{"formula": "PtF₃ on PtSi(011) (axes b < a < c), Si termination, precovered with 12.7 Pt per nm²", "case": "1.58 nm² cell", "xc": "rev-vdW-DF2", "remark": "the surface itself rearranges; a bond is so stretched that an adsorbate may be little more than its pieces; the layer rearranges into a lower form than its reference; an adsorbed state may be short-lived; the layer has a lower arrangement that the search missed; the layer is metastable", "nearest-neighbour distance from adsorbate Pt to surface Pt [angstrom]": 2.56, "minimum adsorbate–surface F–Pt distance [angstrom]": 2.09, "longest platinum-fluorine bond length in the adsorbate [angstrom]": 2.00}